transition-state theory on HSE06-D3(BJ)//r²SCAN+rVV10 run on amorphous SiO2 with 4.1 OH per nm², reaction O-H* + TiCl4 → O-TiCl3* + HCl at a full inhibitor layer of acetic acid (bound by AcOH + OH* → C2H3O2* + H2O; 3.4 per nm²), less one molecule per cell,, 1.45 nm² cell, gas at 10 Pa (remark: not checked against measurements; one patch of a glass that a learned potential made; the slab has a lower form; with estimated vibrations) finished: Arrhenius Ea of the reaction from the adsorbed state at 250 °C = 0.89 eV, log10 of the surface reaction rate constant relative to the adsorbed state, k in s⁻¹, T = 250 °C = 4.5, log10 kr (reverse reaction, kr in s⁻¹) at 250 °C = 6.1, kB T² d ln k_des/dT for the gaseous product at 250 °C = 0.38 eV, 250 °C desorption rate constant of the gaseous product, as log10(k/s⁻¹) = 11.5, decadic logarithm of the reaction probability per incident molecule at 250 °C = -4.2
transition-state theory on HSE06-D3(BJ)//r²SCAN+rVV10 run on amorphous Al2O3 with 7.2 OH per nm², reaction O-[C2H6ClSi]* + MoO2Cl2 → O-MoO2Cl* + [C2H6ClSi]Cl at a full inhibitor layer of dichlorodimethylsilane (bound by SiMe2Cl2 + H* → SiC2H6Cl* + HCl; 3.6 per nm²), 1.11 nm² cell, gas at 10 Pa (remark: not checked against measurements; one patch of a glass that a learned potential made; the slab has a lower form; with estimated vibrations) finished: Arrhenius Ea of the reaction from the adsorbed state at 400 °C = 2.06 eV, log10 of the surface reaction rate constant relative to the adsorbed state, k in s⁻¹, T = 400 °C = -3.1, log10 kr (reverse reaction, kr in s⁻¹) at 400 °C = 8.6, decadic logarithm of the reaction probability per incident molecule at 400 °C = -16.6
transition-state theory on rev-vdW-DF2//r²SCAN+rVV10 run on clean copper (111) surface, reaction C6H6N* + H2O → aniline + OH* at a full inhibitor layer of aniline (bound by aniline → C6H6N* + ½ H2; 5.4 per nm²), in-plane cell area 1.48 nm², pressure of the gas 10 Pa (remark: r2SCAN+rVV10 missed its lab check on layers' densities and losses; the reference surface relaxed to a lower form) finished: Arrhenius Ea of the reaction from the adsorbed state at 250 °C = 0.15 eV, log10 of the surface reaction rate constant relative to the adsorbed state, k in s⁻¹, T = 250 °C = 11.3, log10 kr (reverse reaction, kr in s⁻¹) at 250 °C = 12.2, decadic logarithm of the reaction probability per incident molecule at 250 °C = -6.1
transition-state theory on optB88-vdW//r²SCAN+rVV10 run on TiN(111), with a full layer of O in the places of the next N, and H on one O in three, reaction Mo(cht)(CO)3 → Mo(cht)(CO)2* + CO (Mo(cht)(CO)3 = tricarbonyl(cycloheptatriene)molybdenum), 0.93 nm² cell, gas at 10 Pa (remark: r2SCAN+rVV10 missed its lab check on sticking probabilities; a higher saddle may lie on the way) finished: Arrhenius Ea of the reaction from the adsorbed state at 250 °C = 1.56 eV, log10 of the surface reaction rate constant relative to the adsorbed state, k in s⁻¹, T = 250 °C = -2.4, log10 kr (reverse reaction, kr in s⁻¹) at 250 °C = 8.1, decadic logarithm of the reaction probability per incident molecule at 250 °C = -11.5